First-principles data

According to DFT-PBEsol, Au1 Ga1 Hf1 in F4̄3m, No. 216 has a lowest optical phonon frequency at Γ (imaginary shown as negative) of 156.9 1/cm and a birefringence (n_e − n_o) of 0.000.